First-principles data

HSE12 gives a Ni₂PtSi₃(112̄0) slab in R3m (7.4-Å-thick slab) (remark: doubtful: the cells may differ in a second way, such as a distortion that only some of them made, so their differences needn't come from the stated change) an electron work function of 4.93 eV.